DFT results

| crystal | method | remark | work of separation [J/m²] |
|---|---|---|---|
| ZrB2 (10-11)/Bi2O2Se (101) junction | r²SCAN+rVV10 | this method failed a lab check: work of separation | 1.34 |